First-principles data

Crystal & Space group & System & Method & Remark & Result \\
\hline
triclinic Cd₆SeTe₅ & #1 & Br-on-Se substitution, 1 out of 4 & vdW-DF & doubtful: it includes the strain energy of another functional's geometry & energy of substitution 0.2 eV \\
(112̄0) hexagonal Rb₂KAs surface & #194 & slab thickness = 14.6 Å & GGA-PBEsol & - & average DOS within approximately ±0.2 eV of the Fermi level 0.718 states/eV per atom \\
FrAgSnCl2F4 & C2 & - & HSE & - & CBM effective mass 0.58 m0 \\
monoclinic La₂PtSi₂ & #12 & - & rVV10 & - & average DOS within approximately ±0.4 eV of the Fermi level 0.663 states/eV per atom \\
(0 1 0) orthorhombic BaZnO₂ surface & #33 & slab thickness = 11.0 Å & optB88-vdW & - & theoretical bandgap 2.0 eV \\
(112̄0) trigonal Ge₃SeTe₂ surface & #156 & slab thickness = 10.2 Å & DFT-LDA & - & ionisation energy 5.1 eV \\
CuTeSeCl & P21/c & sheet, 2 layers & rVV10 & - & hole effective mass m_h* harmonically averaged over directions 0.893 m0 \\
Ta6TiC7 & R-3m & - & GGA-PBEsol & - & second-order elastic constant C33 580.8 GPa; second-order elastic constant C44 263.9 GPa; VRH Poisson's ratio 0.218 \\
Hf2ZrN & Pnna & (100) surface, 11.1 Å film & GGA-PBEsol & - & γ_surf 2.7 J/m^2 \\
tetragonal Mg₂AgAlSe₄ & #121 & - & MACE-MPA-0 (machine-learned potential) & - & volume per atom 26 Å3/atom \\
A15 Nb₃In & - & Na-on-In substitution, 1 out of 8 & PET-OMAD-S (machine-learned potential) & - & energy of substitution 3.3 eV \\
InMnF3 & Ama2 & - & TASK & not the ground state & largest atomic spin magnetic moment 4.658 μ_B \\
In3GaSe4 & Pm-3m & - & GAM & - & bulk modulus K 36 GPa \\
(0 1 0) monoclinic Ga₂AlB₂P₅ surface & #8 & slab thickness = 7.1 Å & DFT-LDA & - & ionisation energy 5.6 eV \\
(112̄0) trigonal HfV₃In₂C₂ surface & #156 & slab thickness = 4.6 Å & HISS & - & average DOS within approximately ±0.2 eV of the Fermi level 0.150 states/eV per atom \\
orthorhombic TaMo₂ReSe₈ & #25 & - & rVV10 & - & average DOS within approximately ±0.4 eV of the Fermi level 0.469 states/eV per atom; spin polarization P close to the Fermi level 2.35 %; largest atomic spin magnetic moment 0.138 μ_B \\
BeCd2SeTe2 & Imm2 & - & PET-MAD-S 1.6+D3(BJ) (machine-learned potential) & - & volume per atom 28 Å3/atom \\
trigonal In₈MgSe₇ & #156 & long dopant–dopant distance & BEEF-vdW & - & theoretical occupied-unoccupied gap 0.000 eV \\
Sc4CoSb & C2/c & (010) surface, 12.2 Å film & PET-OMat-S+D3(BJ) (machine-learned potential) & - & γ_surf 1.0 J/m^2 \\
trigonal Cr₄VTe₈ & #164 & Bi-on-Te substitution (3-fold site), 1 out of 16 & MS-B86bl & doubtful & net μ_spin per cell 27.9 μ_B \\
monoclinic ordered Hf₀.₅Ti₀.₅S₁.₅Se₀.₅ & #8 & N-on-S substitution (site 6 of 6), 1 out of 18 & MACE-MPA-0+D3(BJ) (machine-learned potential) & - & energy of substitution 0.9 eV \\
cubic Ti₄Co₃IrAs₄ & #215 & - & r²SCAN & - & hole effective mass m_h* harmonically averaged over directions 0.602 m0; Hill-averaged shear modulus G_H 89.22 GPa; polycrystalline Young's modulus (Hill) 229.5 GPa; enthalpy of mixing ΔH_mix from the F4̄3m end members TiIrAs and TiCoAs 22.59 meV per atom; VRH Poisson's ratio 0.286; aggregate compressional wave velocity V_P 6.150 km s⁻¹ \\
(0 1 0) monoclinic PdNi₂Ge₂ surface & #6 & slab thickness = 9.2 Å & r2SCAN+rVV10 & - & average DOS within approximately ±0.2 eV of the Fermi level 0.531 states/eV per atom \\
hexagonal Ta₃NiS₆ & #182 & - & v2-sregTM & - & average DOS within approximately ±0.4 eV of the Fermi level 0.400 states/eV per atom; spin polarization P close to the Fermi level 4.92 %; largest atomic spin magnetic moment 1.054 μ_B \\